Calculated properties

AlTi3N2 (P63/mmc), (10-10) surface, ending in 0.5 Al (out of AlTi) over Ti (out of TiN), N (out of TiN), Al0.5Ti (out of AlTi) and TiN
functional: r2SCAN
surface energy: 1.79 J/m2